Computed values

Crystal; Space group; System; Theory; Remark; Result; measured
(11-20) FeNiCu surface; P3m1; 3.7-Å-thick slab; SevenNet-l3i5 (machine-learned potential); -; E_surf 1.68 J/m²; -
YTeF; R-3m; V_F⁰ defect, 24 atoms per supercell, pure elements as reference; LAK; doubtful: it includes the strain energy of another functional's geometry; formation energy 5.66 eV; -
(10-10) ZrTiN₂ surface; R-3m; 3.6-Å-thick slab; PBE; -; E_surf 2.48 J/m²; -
(010) SnGeSb₂Te₅ surface; Cm; 12.2-Å-thick slab; PBEsol; -; E_vac − E_VBM 4.53 eV; -
Pb₂STe; R-3m; -; HSE06@PBE; -; "calculated widest band gap in the vicinity of the Fermi level 0.957 eV; calculated electronic gap between occupied and empty levels 0.957 eV"; -
(10-10) Nb₂CN surface; R-3m; 3.6-Å-thick slab; PET-OMAD-S (machine-learned potential); -; E_surf 2.52 J/m²; -
MoSeTe; Cm; -; HSE06@PBE; -; "calculated widest band gap in the vicinity of the Fermi level 1.105 eV; calculated electronic gap between occupied and empty levels 1.105 eV"; -
MgTiB4; P6/mmm; -; PET-MAD-S 1.6 (machine-learned potential); without LO-TO splitting; highest phonon wavenumber at q = 0 (without LO–TO splitting) 760 cm-1; -
NbSi3C4; P3m1; neutral C vacancy (site 2 of 4), 32-atom cell, from the pure elements; PBE; doubtful: it includes the strain energy of another functional's geometry; formation energy 2.33 eV; -
(100) alpha-tungstic oxide surface; P4/ncc; 10.5-Å-thick slab; PBEsol; -; electron affinity 7.11 eV; WO3 (P21/c): electron affinity = 6.4 eV
AlCu; C2/m; -; PBEsol; -; "electronic density of states near the Fermi level (within about 0.2 eV) 0.307 states/eV per atom; Fermi velocity averaged over the Fermi surface 9.565 10⁵ m/s"; -
GeSiO4; Cmmm; (100) surface, 12.1 Å film; r2SCAN; -; "mean distance to the closest neighbouring atom 1.766 Å; z_max − z_min of the slab's atomic positions 11.72 Å; closest atom–atom distance 1.681 Å"; -